Simulation summary

Within r²SCAN+rVV10, cubic Laves phase LuIr2(111) on top of hexagonal MoS2(0001) (remark: this method failed a lab check: work of separation) is found to have a W_sep of 1.87 J m-2.
fcc Cu(100) on top of hexagonal Nb3Te4(10-10) was studied in r²SCAN+rVV10, where its W_sep equals 1.61 J m-2, its minimum distance across the interface d_min equals 2.59 Å and its work function of Cu minus that of Nb3Te4 equals 0.929 eV.